Simulation summary

[r²SCAN+D3(BJ)] La3LuO6(010) slab (Cm), film 5.8 angstroms in thickness (remark: doubtful: the cell's symmetry or starting geometry may have kept it from a lower structure): conduction band minimum below the vacuum level = 1.0 eV